Computed values

| Crystal | Space group | Functional | K_0 [GPa] |
|---|---|---|---|
| Zn2ZrTiO6 | C2/m | MACE-MPA-0+D3(BJ) (machine-learned potential) | 134 |